Formula & Case & Functional & Remark & Quadrupole coupling C_Q of ¹⁷O [MHz] & Field-gradient asymmetry η \\
\hline
a-InGaZnO₄ at a low density of 5.24 g/cm³ & O atom (bonded to 2 In, 1 Ga and 1 Zn at 1.85 to 2.25 Å), non-defective cell, melt-quench realization 7 & r²SCAN & such values missed their lab check; a learned potential made the glass & -1.98 & 0.44 \\